DFT results

Compound  Symmetry  Case  Method  Remark  Result
Mg2MnO4  P4122  -  DFT-HSE06  -  theoretical E_g 4.3 eV
ZrVB4  Pbam  -  DFT-r2SCAN  the magnetic order is undecided  magnetic moment per atom 0.0 μB per atom
NiTe3(201) surface  C2/m  without spin polarization  r²SCAN+rVV10  -  vacuum work function 4.7 eV
PtGeSe  P213  elements: metals  DFT-r2SCAN  -  energy cost of the most favourable interchange of two atoms of different species 4.21 eV
KLaFe2Co2As4  P-4m2  -  DFT-r2SCAN  -  formation enthalpy -0.6 eV atom⁻¹
La17GdO24Cl6  P2/m  -  DFT-r2SCAN  -  volume 19 Å³ per atom
Zn4Sb2O9  P-3c1  (0001) surface  the study of adsorption in HSE06+D4 (starting from r²SCAN's structures)  -  H adsorption energy (HSE06+D4) 0.67 eV
ZnTa2O6  P-3  -  DFT-r2SCAN  -  magnetic moment per atom 0.0 μB per atom